Heusler Ru2TaGa (space group Fm-3m) was studied in DFT-r2SCAN, where its density equals 12.93 g/cm³, its energy above competing phases equals -170 meV/atom, its cohesive energy equals 6.50 eV/atom and its states at Fermi level equals 0.02 per eV per atom.